Simulation summary

TiV(PO₄)₂ (#12), element: V by PBEsol+U+V (U and V by linear response) => largest atomic magnetic moment from PBEsol+U+V 1.53 μB
RuAs₄ (#12), temperature: 300 by HSE06 hybrid DFT => component of the lattice thermal conductivity tensor along c at 300 K (DFT-HSE06, BTE) 23.64 W/(m K)
MgMoF₆ (#148) by r2SCAN+U => shear modulus 26 GPa, elastic modulus 55 GPa
ZrW₇ (#123), (112) facet by r2SCAN+rVV10 => vacuum work function 4.75 eV
Th₄AlGe (#97), (101) facet by r2SCAN+rVV10 => surface energy 1.50 J/m^2
Zr₄CuP (#124), (001) facet by r2SCAN meta-GGA => surface energy 1.76 J/m^2
HfSn₂O₄ (#135) by r2SCAN+rVV10 => energy separation to the next conduction band at the CBM 0.73 eV, smallest separation ΔE_min to the next band for near-edge hole states 0.00 eV, minimum eigenvalue of the hole effective-mass tensor 1.46 m0, mh* along the heaviest direction 2.97 m0, energy separation between the VBM and the opposite-spin valence band edge 0.00 eV, energy separation between the highest and second-highest valence bands at the VBM k-point 0.24 eV
Sc4BS3 (R-3m) by DFT-LDA => net magnetization 0.00 μB per atom
Zr₄TlC₂ (#63) by r2SCAN, Reuss's bound at 300 K => r2SCAN Reuss-averaged bulk modulus at 300 K 148.2 GPa
NaNdBr4 (P-1), (01-1) surface by r2SCAN+rVV10 => surface energy 0.24 J/m^2
TbFeO₃ (#148) by r2SCAN+U with the gap of HSE06, with independent particles => 248 nm k value of the film 0.73, 248 nm refractive index (RI) of the film 2.67
Na₂PdC₂ (#164) by r2SCAN+rVV10 => bulk modulus K 51 GPa